First-principles data

When monoclinic Ga4Ag2Mg3 (C2/m) is calculated with r²SCAN, the stiffness matrix element C44 is 23.0 GPa, the stiffness matrix element C55 is 33.9 GPa, the stiffness matrix element C66 is 31.2 GPa, the stiffness matrix element C15 is -17.8 GPa, the stiffness matrix element C25 is -14.4 GPa and the stiffness matrix element C35 is -3.0 GPa.